Simulation summary

The (10-10) surface of TaSiC2 (P63mc) (5.6 Å film) was studied in PBEsol (remark: doubtful: it includes the strain energy of another functional's geometry), where its surface energy equals 2.0 J/m2.